Computed values

[GFN1-xTB (tight binding)] rhombohedral Si3C2 (space group R3m): computed VBM–CBM gap = 0.00 eV
[HSE06@PBE] In2GaAlO6 (space group P-6m2), +1.6% uniaxial strain along [0001], other dimensions held: computed VBM–CBM gap = 3.02 eV
[revPBE] BiNbS2Se2, 2D sheet, +1.5% biaxial strain in its plane: computed VBM–CBM gap = 0.76 eV
[HSE03] 2H-CuScO2 (space group P63/mmc): computed VBM–CBM gap = 3.52 eV; vs measured: CuScO2 (phase not stated): optical gap = 3.3 eV
[GW (G₀W₀@PBEsol)] tetragonal Li2TaNbO6 (space group P4/m): computed VBM–CBM gap = 3.18 eV
[revPBE] monoclinic HfSi5N8 (space group Pm): computed VBM–CBM gap = 2.91 eV
[GW (G₀W₀@PBEsol)] trigonal Ge2Ga2O5 (space group P-3m1): computed VBM–CBM gap = 1.10 eV
[LDA] orthorhombic Na2NiAlF7 (space group Imma): computed VBM–CBM gap = 1.11 eV
[PBE0] ZnInAlO4 (space group R3m): computed VBM–CBM gap = 4.15 eV
[LDA] FeCo9 (space group Amm2): computed VBM–CBM gap = 0.00 eV
[PBE] tetragonal Ga4Al2P3Bi3 (space group P-4m2): computed VBM–CBM gap = 0.00 eV
[PBEsol] tetragonal BaMn2Bi2 (space group I4/mmm), +2.4% biaxial strain in the (100) plane (remark: doubtful: the gap is so narrow that the bands may be crossed or inverted): computed VBM–CBM gap = 0.11 eV
[HSE06@PBE] tetragonal BaSrZr2O6 (space group P4/mmm): computed VBM–CBM gap = 5.05 eV
[PBE+D3(BJ)] NaSi (space group C2/c), +2.4% biaxial strain in the (001) plane: computed VBM–CBM gap = 1.14 eV
[HSE06@PBE] SnS, 2D sheet, on the lattice of SnSe: computed VBM–CBM gap = 1.91 eV
[HSE06@PBE] trigonal Ge2Y2Te5 (space group P-3m1): computed VBM–CBM gap = 1.33 eV
[GW (G₀W₀@PBE)] monoclinic Ge6SeTe5 (space group Cm): computed VBM–CBM gap = 0.59 eV
[PBEsol] trigonal Rb3Cl2Br (space group P-3m1): computed VBM–CBM gap = 4.27 eV
[GW (G₀W₀@LDA)] Na2O (space group Fm-3m), +1.6% biaxial strain in the (110) plane: computed VBM–CBM gap = 3.89 eV
[PBE] hexagonal Ca5ZnO6 (space group P-6m2): computed VBM–CBM gap = 2.36 eV
[LDA] tetragonal Co3Pt2Ni3 (space group P-4m2), +1.6% biaxial strain in the (001) plane: computed VBM–CBM gap = 0.00 eV
[PBEsol] MoSiC2 (space group P3m1), +1% biaxial strain in the (10-10) plane: computed VBM–CBM gap = 0.00 eV
[r²SCAN] monoclinic Zn8Se2Te3S3 (space group Pm): computed VBM–CBM gap = 1.32 eV
[LDA] hexagonal WMoSe2Te2 (space group P-6m2), +0.75% biaxial strain in the (0001) plane: computed VBM–CBM gap = 0.30 eV